Calculated properties

1. BeIBr (Ima2, orthorhombic), -3.6% isotropic strain within the (001) plane: r2SCAN+D3(BJ) volume per atom 29.8 Å³/atom
2. Na2Cr3GaO8 (C2/c, monoclinic): PBE+U largest local magnetic moment (spin contribution) 2.980 μB